- AgGePS [R3m]: HSE06 hybrid DFT theoretical band gap E_g 0.61 eV
- Cs3CdCl5 [I4/mcm], substitutional Ga impurity at the Cd site (Ga_Cd), 1 in 4: HSE06 hybrid DFT theoretical largest gap near E_F 2.798 eV, theoretical ε(lowest unoccupied) − ε(highest occupied) 1.297 eV, net spin magnetisation per cell 1 μB, maximum spin magnetic moment on a single atom 0.332 μB
- FePdAl2 [P4/mmm]: AM05 (remark: doubtful: it includes the strain energy of another functional's geometry) E_form -0.65 eV atom⁻¹
- Cd2In2O5 [R3m]: HSE06 hybrid DFT theoretical largest gap near E_F 1.605 eV, theoretical ε(lowest unoccupied) − ε(highest occupied) 1.605 eV
- CrPt9Ga2 [P4/mmm], substitutional Ge impurity at the Ga site (Ge_Ga), 1 in 8: r2SCAN+rVV10 density of states N(E) averaged over approximately E_F ± 0.4 eV 0.739 states/eV per atom, near-E_F spin polarization 27.90 %, net spin magnetisation per cell 11.71 μB, maximum spin magnetic moment on a single atom 3.208 μB
- Nb2Pd [P4/nmm]: r2SCAN meta-GGA a-axis length 3.305 angstrom, c-axis lattice parameter 9.339 angstrom
- LuH2O2Cl [P21/m], neutral Lu vacancy (V_Lu), 24-atom cell: TM net spin magnetisation per cell 3 μB, maximum spin magnetic moment on a single atom 0.941 μB
- sodium tetrathiotantalate (Na3TaS4) [I-42m], (100) facet, 9.2 Å film: SevenNet-0 (machine-learned potential) surface energy 0.37 J m-2
- V8Ni [I4/mmm], (100) surface, 8.7 Å film: HSE06 hybrid DFT (remark: doubtful: it includes the strain energy of another functional's geometry) surface energy 3.19 J m-2
- FeCo4Ni7 [P-1]: MEAM (force field) mean atomic volume 11.1 Å³/atom
- SrPd3Au2 [P6/mmm], neutral Au antisite on the Pd site (Au_Pd), 36-atom cell: r2SCAN+SOC density of states N(E) averaged over approximately E_F ± 0.4 eV 0.500 states/eV per atom
- Cd2SeTe [Pmn21], (100) surface, 8.9 Å film: r2SCAN meta-GGA EA 3.97 eV
- ordered Ga0.5Al0.5As0.25Sb0.75 [P3m1], neutral Ga antisite on the Al site (Ga_Al) (site 2 of 2), 32-atom cell, from the pure elements: PET-OMat-S (machine-learned potential) E_form 0.01 eV
- Au8Ga2Sb [C2/m]: rev-vdW-DF2 density of states N(E) averaged over approximately E_F ± 0.4 eV 0.294 states/eV per atom
- Ca2RuSi2(010) surface [C2/m], 8.5 Å film: HSE06 hybrid DFT theoretical band gap E_g 0.00 eV
- BaHfAs2 [R-3m]: r2SCAN meta-GGA density of states N(E) averaged over approximately E_F ± 0.2 eV 0.127 states/eV per atom